Computed values

SnZrBr6 (R-3)
functional: TASK
remark: doubtful
m_h* (harmonic average over directions): 1.820 mₑ

2H-TaS2, (0001)-plane biaxial strain: -1.5%
functional: LDA
calculated band gap: 0.00 eV

Ag5BiF8 (C2/m)
functional: PET-MAD-S 1.6 (machine-learned potential)
remark: without LO-TO splitting
highest optical phonon frequency at Γ: 417 1/cm

LuCr2Si2 (I4/mmm)
functional: BLYP
calculated band gap: 0.00 eV